{"formula": "Ni3AgSn2Sb (010)", "sg": "Cm, No. 8", "case": "10.3 Å film", "xc": "r²SCAN", "mean nearest-neighbor separation [Å]": 2.537, "z_max − z_min of the slab's atomic positions [Å]": 8.581, "smallest interatomic separation [Å]": 2.495}
{"formula": "VWMo2Si8 (010)", "sg": "Cmm2, No. 35", "case": "11.7 Å film", "xc": "r²SCAN", "mean nearest-neighbor separation [Å]": 2.523, "z_max − z_min of the slab's atomic positions [Å]": 10.24, "smallest interatomic separation [Å]": 2.451}
{"formula": "ScTiNi2 (110)", "sg": "P4/mmm, No. 123", "case": "4.3 Å film", "xc": "r²SCAN", "mean nearest-neighbor separation [Å]": 2.386, "z_max − z_min of the slab's atomic positions [Å]": 2.356, "smallest interatomic separation [Å]": 2.310}
{"formula": "HfPt4S2Se8", "sg": "Cm, No. 8", "case": "2D form, 1 layer", "xc": "r2SCAN+D3(BJ)", "mean nearest-neighbor separation [Å]": 2.480, "thickness d from the bottommost to the topmost atom [Å]": 3.268, "unit-cell parameter a [Å]": 3.672, "lattice constant b [Å]": 31.11}
{"formula": "Mn2FeCo", "sg": "I4/mmm", "case": "(100) surface, 6.9 Å film", "xc": "GGA-PBEsol", "remark": "doubtful", "mean nearest-neighbor separation [Å]": 2.387, "z_max − z_min of the slab's atomic positions [Å]": 5.334, "smallest interatomic separation [Å]": 2.360}
{"formula": "Hg2Zn3Te5 (100)", "sg": "I-4m2, No. 119", "case": "8.8 Å film", "xc": "GGA-PBEsol", "mean nearest-neighbor separation [Å]": 2.645, "z_max − z_min of the slab's atomic positions [Å]": 7.395, "smallest interatomic separation [Å]": 2.584}
{"formula": "In2PBi (110)", "sg": "I-42d, No. 122", "case": "6.7 Å film", "xc": "r²SCAN", "mean nearest-neighbor separation [Å]": 2.634, "z_max − z_min of the slab's atomic positions [Å]": 5.364, "smallest interatomic separation [Å]": 2.521}
{"formula": "Ti3Co2Ga3 (10-10)", "sg": "P-62m, No. 189", "case": "22.8 Å film", "xc": "r²SCAN", "mean nearest-neighbor separation [Å]": 2.494, "z_max − z_min of the slab's atomic positions [Å]": 21.71, "smallest interatomic separation [Å]": 2.335}
{"formula": "pseudobrookite Sc2TiO5 (010)", "case": "10.2 Å film", "xc": "HSE", "mean nearest-neighbor separation [Å]": 1.931, "z_max − z_min of the slab's atomic positions [Å]": 9.167, "smallest interatomic separation [Å]": 1.761}
{"formula": "Re2SeTe3", "sg": "P-1, No. 2", "case": "2D form, 1 layer", "xc": "HSE06+D3", "mean nearest-neighbor separation [Å]": 2.555, "thickness d from the bottommost to the topmost atom [Å]": 3.711, "unit-cell parameter a [Å]": 6.877, "lattice constant b [Å]": 7.042}
{"formula": "MnRuCoSi", "sg": "F-43m", "case": "(110) surface, 6.1 Å film", "xc": "GGA-PBEsol", "mean nearest-neighbor separation [Å]": 2.412, "z_max − z_min of the slab's atomic positions [Å]": 4.297, "smallest interatomic separation [Å]": 2.330}
{"formula": "orthorhombic perovskite ZnGeO3 (001)", "case": "5.0 Å film", "xc": "HSE", "mean nearest-neighbor separation [Å]": 1.848, "z_max − z_min of the slab's atomic positions [Å]": 4.173, "smallest interatomic separation [Å]": 1.749}